{"compound": "Sm3Ni6Sb5", "space_group": "No. 11", "method": "r²SCAN+rVV10", "formation energy per atom [eV/atom]": -0.71}
{"compound": "Zr3Ta2Si3O", "space_group": "No. 193", "method": "DFT-r2SCAN", "formation energy per atom [eV/atom]": -1.34}
{"compound": "Pd9S8", "space_group": "Fm-3m", "method": "DFT (LDA)", "formation energy per atom [eV/atom]": -0.19}
{"compound": "GaSbTe", "space_group": "No. 166", "method": "r²SCAN+rVV10", "formation energy per atom [eV/atom]": -0.24}
{"compound": "LiAlGe2Si7As2", "space_group": "No. 160", "method": "DFT-r2SCAN", "formation energy per atom [eV/atom]": -0.15}
{"compound": "CdZn3Sb2Te3", "space_group": "No. 17", "method": "r²SCAN+rVV10", "formation energy per atom [eV/atom]": -0.32}
{"compound": "CaF2-type CoSi2", "method": "DFT-r2SCAN", "formation energy per atom [eV/atom]": -0.40, "experiment": "formation enthalpy -23.6 kcal/mol (CaF2 type, 298 K)"}
{"compound": "Sc2HfAu3", "space_group": "No. 11", "system": "nonmagnetic calculation", "method": "DFT-r2SCAN", "formation energy per atom [eV/atom]": -0.76}
{"compound": "LiNbRhIn", "space_group": "No. 216", "method": "DFT-r2SCAN", "formation energy per atom [eV/atom]": -0.45}
{"compound": "Rb4HgGa12Sb6P4", "space_group": "No. 217", "method": "DFT-r2SCAN", "formation energy per atom [eV/atom]": -0.38}
{"compound": "Rb2HfO3", "space_group": "No. 62", "method": "r²SCAN0", "formation energy per atom [eV/atom]": -2.61}
{"compound": "CdGaSbS", "space_group": "No. 31", "method": "r²SCAN+rVV10", "formation energy per atom [eV/atom]": -0.48}
{"compound": "Cs3KHf2O6", "space_group": "No. 193", "method": "DFT-r2SCAN", "formation energy per atom [eV/atom]": -2.57}
{"compound": "YbS2", "space_group": "No. 205", "method": "DFT-r2SCAN", "formation energy per atom [eV/atom]": -1.54}
{"compound": "NaAuO2", "space_group": "C2/m", "method": "DFT-r2SCAN", "formation energy per atom [eV/atom]": -0.90}
{"compound": "CdGa2SnP4", "space_group": "No. 111", "method": "r²SCAN+rVV10", "formation energy per atom [eV/atom]": -0.30}
{"compound": "Ba3SrO4", "space_group": "R3m", "method": "DFT-HSE06", "formation energy per atom [eV/atom]": -2.57}
{"compound": "BaNiP2", "space_group": "No. 51", "method": "DFT-r2SCAN", "formation energy per atom [eV/atom]": -0.87}
{"compound": "Mg2AlSbN4", "space_group": "No. 82", "method": "r²SCAN+rVV10", "formation energy per atom [eV/atom]": -0.85}
{"compound": "PbNb2O6", "space_group": "No. 162", "method": "DFT-r2SCAN", "formation energy per atom [eV/atom]": -2.59}
{"compound": "ScHfIrPtSb2", "space_group": "P3m1", "method": "r²SCAN+rVV10", "formation energy per atom [eV/atom]": -1.15}
{"compound": "RaAl12O19", "space_group": "No. 186", "method": "DFT-r2SCAN", "formation energy per atom [eV/atom]": -3.28}
{"compound": "ordered GaTe0.5Se0.5", "space_group": "No. 160", "method": "r²SCAN+rVV10", "formation energy per atom [eV/atom]": -0.52}
{"compound": "InGe2Te4", "space_group": "No. 166", "method": "rev-vdW-DF2", "formation energy per atom [eV/atom]": -0.14}